Calculated properties

We ran the study of a defect in HSE06 (with r2SCAN's lattice and size correction) on the point defect Br_O in orthorhombic Y2Mo3O12 (#60) and found that its donor level below the CBM (HSE06) is 1.71 eV, its EA − E_VBM of the defect (HSE06) is 5.50 eV and its deepest defect transition level measured from the nearer of the VBM and CBM (HSE06) is 1.71 eV.

We ran hybrid DFT (HSE06) on monoclinic CdAu4Ge2S7 (#9) and found that its magnetic moment per atom is 0.00 μB/atom.